First-principles data

orthorhombic MnFeCo2Ni in Fmm2 ((001) in-plane biaxial strain of +2.4%) was studied in PBEsol, where its N(E) within ~0.2 eV of EF equals 1.513 states/eV per atom, its spin polarization P close to the Fermi level equals -14.17 %, its highest spin moment of any atom equals 2.251 μB, its strain energy equals 14.31 meV atom⁻¹ and its half-trace of the in-plane stress tensor (compression negative) equals 8.402 GPa.
Within r2SCAN+D4, rhombohedral In2BiSe in R-3m (using the In2BiTe cell parameters) is found to have a N(E) within ~0.2 eV of EF of 0.404 states/eV per atom and a mean Fermi velocity ⟨vF⟩ of 8.620 10⁵ m/s.